Calculated properties

Si2GeP3, two-dimensional crystal / DFT (PBEsol) (remark: doubtful: it includes the strain energy of another functional's geometry) / energy of mixing from GeP and SiP as such sheets: 6.099 meV/atom
Si5GeP6, two-dimensional crystal / PBEsol+D3 / energy of mixing from GeP and SiP as such sheets: 3.665 meV/atom